Calculated properties

With rigid-ion Morse (force field), we obtain for Mg6ZnO7 in I4/mmm (+1.6% biaxial strain in the (110) plane) an energy relative to the unstrained cell of 4.594 meV/atom and a mean in-plane stress, positive in tension of 4.663 GPa.